Calculated properties

[DFT-PBEsol] orthorhombic Ti3P [No. 62], (122) face: surface formation energy = 2.26 J/m^2